crystal, space group, system, theory, remark, ΔE_f [eV]
TaSSe, No. 156, "neutral Se vacancy defect (site 1 of 4), relative to the pure elements, supercell of 36 atoms", PET-OMat-S (machine-learned potential), doubtful: it includes the strain energy of another functional's geometry, 2.95
Ru4GeSi3, No. 146, "neutral antisite Ru on the Ge sublattice, relative to the pure elements, supercell of 32 atoms", PBEsol, -, 2.22
HfTaS2Te2, -, "neutral Te vacancy defect in a sheet, relative to the pure elements, supercell of 36 atoms", PBE, doubtful: it includes the strain energy of another functional's geometry, 1.84
Al4PAs3, No. 25, "neutral antisite As on the Al sublattice (next to 4 As), relative to the pure elements, supercell of 32 atoms", r2SCAN, doubtful: it includes the strain energy of another functional's geometry, 2.65
Cd2SeSO8, No. 6, "neutral O vacancy defect (site 2 of 6), relative to the pure elements, supercell of 24 atoms", MACE-MPA-0 (machine-learned potential), -, 1.23
tungsten molybdenum sulfide WMoS4, No. 160, "neutral S vacancy defect (site 4 of 4), relative to the pure elements, supercell of 24 atoms", PET-OMat-S+D3(BJ) (machine-learned potential), -, 3.41
Ge7Si3, No. 44, "neutral Ge vacancy defect (site 4 of 4), 30-atom supercell, Si-rich conditions", PBE, doubtful: it includes the strain energy of another functional's geometry, 2.32
Zr4Al2CO, No. 164, "neutral C vacancy defect, relative to the pure elements, supercell of 32 atoms", MACE-MPA-0 (machine-learned potential), -, 2.76
indium gallium nitride InGaN2, No. 156, "neutral N vacancy defect (site 4 of 8), relative to the pure elements, supercell of 48 atoms", PBEsol, -, 1.58
potassium palladium carbide K2PdC2, No. 164, "neutral Pd vacancy defect, relative to the pure elements, supercell of 30 atoms", LDA, -, 1.71
magnesium cadmium zinc oxide MgCdZn2O4, No. 156, "neutral O vacancy defect (next to 1 Mg and 3 Zn), relative to the pure elements, supercell of 32 atoms", PBE+D3, doubtful: it includes the strain energy of another functional's geometry, 4.40
tiemannite (HgSe), -, "neutral antisite Hg on the Se sublattice, 32-atom supercell, Hg-rich conditions", MACE-MPA-0 (machine-learned potential), -, 0.97
scandium indium gallium nitride ScIn4GaN6, No. 12, "neutral N self-interstitial, relative to the pure elements, supercell of 24 atoms", PBEsol, -, 2.33
Sn2PtSSe5, No. 156, "neutral antisite Se on the Sn sublattice (site 1 of 2), relative to the pure elements, supercell of 36 atoms", rev-vdW-DF2, -, 1.36
Ga6P5As, P3m1, "neutral As vacancy, 48-atom cell, from the pure elements", PBEsol, -, 2.89
Ta3Nb2C5, R-3m, "neutral Ta vacancy (site 1 of 2), 40-atom cell, from the pure elements", SevenNet-l3i5 (machine-learned potential), -, 4.04
Al3B5N8, Cm, "neutral B vacancy (site 4 of 5), 32-atom cell, from the pure elements", PET-OMat-S (machine-learned potential), -, 6.94
palladium nickel silicide PdNiSi2, No. 31, "neutral antisite Si on the Ni sublattice, relative to the pure elements, supercell of 32 atoms", PBEsol, doubtful: it includes the strain energy of another functional's geometry, 2.27
HfGeTe4, No. 36, "neutral Te vacancy defect (site 2 of 4), relative to the pure elements, supercell of 36 atoms", PBE+D3(BJ), doubtful, 0.76
zinc-blende GaP, F-43m, "neutral O interstitial, 32-atom cell, Ga-rich", MACE-MPA-0+D3(BJ) (machine-learned potential), -, -1.23
indium aluminum oxide InAl3O6, No. 146, "neutral O vacancy defect (4-fold site), relative to the pure elements, supercell of 40 atoms", SevenNet-0 (machine-learned potential), -, 4.87
Ge11Si, No. 1, "neutral Ge vacancy defect (site 7 of 11), 24-atom supercell, Si-rich conditions", optB88-vdW, doubtful, 1.96
SrCaTi2O6, I-42m, "neutral Sr-on-Ca antisite, 40-atom cell, from the pure elements", MACE-MPA-0 (machine-learned potential), -, -0.08
Cs3P2Cl9, P-3m1, "neutral P vacancy, 28-atom cell, from the pure elements", vdW-DF-C09, doubtful: it includes the strain energy of another functional's geometry, 3.40
scandium gallium oxide ScGa3O6, No. 8, "neutral O vacancy defect (next to 1 Ga and 2 Sc), relative to the pure elements, supercell of 30 atoms", MACE-MPA-0 (machine-learned potential), -, 5.14
fluorite-type CoSi2, Fm-3m, "neutral Si-on-Co antisite, 24-atom cell, Si-rich", TPSS, doubtful: it includes the strain energy of another functional's geometry, 1.08
Au7Cu, C2/m, "neutral O interstitial, 24-atom cell, Au-rich", PBE, doubtful, 0.39
Al2PSb, No. 115, "neutral P vacancy defect, relative to the pure elements, supercell of 32 atoms", SevenNet-l3i5 (machine-learned potential), -, 3.41
WSSe, No. 156, "neutral S vacancy defect (site 2 of 4), relative to the pure elements, supercell of 36 atoms", PBE+D3(BJ), -, 3.62
In4GaAs4Sb, No. 8, "neutral As vacancy defect (site 3 of 4), relative to the pure elements, supercell of 30 atoms", PBEsol, -, 2.40
InGa2P3, I-4m2, "neutral O interstitial, 30-atom cell, from the pure elements", r2SCAN, -, -1.38
ScZrCu2, P4/mmm, "neutral Zr vacancy, 32-atom cell, from the pure elements", r2SCAN, doubtful: it includes the strain energy of another functional's geometry, 1.70